Formula	Symmetry	Case	Method	Remark	Result
SnHgSeTe	Pm	+1.6% (100) biaxial strain	vdW-DF	doubtful: the k-mesh, or the interpolation on it, may be too coarse	N(E) within ~0.2 eV of EF 0.372 states/eV per atom
ZrWSi2	Pmmm	-	optB88-vdW	-	N(E) within ~0.2 eV of EF 0.547 states/eV per atom; average band velocity magnitude at EF 5.453 10⁵ m/s
PtHgPb	Imma	fixed PtAlPb cell	DFT-PBE	-	N(E) within ~0.2 eV of EF 0.417 states/eV per atom
ordered Ga1.5Al0.5NP	Cm	+2.25% [010]/[100] shear strain	WC	-	N(E) within ~0.2 eV of EF 0.086 states/eV per atom; E_strained − E_unstrained 1.129 meV atom⁻¹; shear stress component 1.028 GPa
Cs2InBiCl6	P4/mmm	fixed Cs2AuBiCl6 cell	revPBE+D3(BJ)	doubtful	N(E) within ~0.2 eV of EF 0.158 states/eV per atom
L12 Fe3Ni	Pm-3m	-	DFT-PBE	-	N(E) within ~0.2 eV of EF 1.339 states/eV per atom; average band velocity magnitude at EF 2.717 10⁵ m/s; spin polarization ratio near the Fermi energy 2.73 %; largest single-site spin moment (m_max) 2.040 Bohr magnetons
Ag6AlPb	Pmm2	-	DFT (LDA)	-	N(E) within ~0.2 eV of EF 0.272 states/eV per atom
gamma-Nb4N3	-	+1% (100) biaxial strain	DFT-PBEsol	-	N(E) within ~0.2 eV of EF 0.403 states/eV per atom; E_strained − E_unstrained 5.129 meV atom⁻¹; mean biaxial stress (tension positive) 7.031 GPa